DFT results

Ag4AuPd (space group C2/m, no. 12), neutral silver vacancy defect (next to 7 Ag, 2 Au and 3 Pd), 36-atom cell, from the pure elements | r²SCAN+rVV10+SOC (remark: doubtful: it includes the strain energy of another functional's geometry) | defect formation energy 1.20 eV
CrIr3La2P4 (space group P-4m2, no. 115), neutral lanthanum vacancy defect, 30-atom cell, from the pure elements | mBEEF (remark: not the ground state; doubtful: it includes the strain energy of another functional's geometry) | defect formation energy 5.07 eV
Bi2Sc2SeTe (space group P4mm, no. 99) | GGA-PBEsol | volume 25.4 Å³/atom
Ga2In3Te5 (space group C2/m, no. 12), neutral tellurium antisite on the gallium site, 30-atom cell, from the pure elements | DFT-LDA (remark: doubtful: it includes the strain energy of another functional's geometry) | defect formation energy 0.55 eV